Computed values

ωB97X-D3(BJ) run on gaseous Te(OH)(OtBu)⁺, doublet, cation of: (tert-butoxo)(hydroxo)tellurium finished: Hirshfeld charge on Te = 0.84 e, total Hirshfeld charge on the hydroxido ligand = 0.00 e, net Hirshfeld charge on the OtBu ligand = 0.16 e, Hirshfeld spin density on Te = 0.71, unpaired spin population on the hydroxyl ligand from Hirshfeld analysis = 0.11, Hirshfeld spin on the OC(CH3)3 fragment = 0.17